Computed values

Formula	Symmetry	Case	Method	Result
LiNi4As2	#136	-	DFT-r2SCAN	formation energy -0.37 eV per atom
Bi2CdO4	#141	-	DFT-r2SCAN	K_0 34 GPa
Ca2ZnGe2	#12	-	DFT-r2SCAN	net magnetic moment μ 0.00 μB/atom
CuAu-ordered In0.5Ga0.5P	-	-	DD-r2SCANH with spin-orbit coupling	excess of the smallest direct bandgap over the fundamental bandgap at the DD-r2SCANH level 0.00 eV
Ca3Pd7B2	#166	-	DFT-r2SCAN	net magnetic moment μ 0.00 μB/atom
Ba3SnO4	#31	-	DFT-HSE06	calculated smallest direct band-gap energy E_g,dir 3.57 eV
RhSb2(100)	#14	-	RPBE	hydrogen adsorption energy calculated with the RPBE functional 0.00 eV; energy of adsorption of CO (GGA-RPBE) -1.134 eV; relative adsorption energy E_ad(H) − E_ad(CO) at the RPBE level 1.13 eV
BaPtGe3	I4mm	(111) surface	DFT-r2SCAN	specific surface energy 0.84 J/m^2
SrS3	#41	-	HSEsol	net magnetic moment μ 0.00 μB/atom
Cu2InAlSe4(101)	#82	-	DD-RSH-CAM, as a correction to r2SCAN+rVV10	DD-RSH-CAM ionization potential 6.18 eV; EA (DD-RSH-CAM) 3.93 eV
FeCo6Ga3	#160	-	DFT-r2SCAN	shear elastic modulus 95 GPa; Young's modulus E 245 GPa
C4O2N10	#19	-	DFT-HSE06	calculated smallest direct band-gap energy E_g,dir 3.29 eV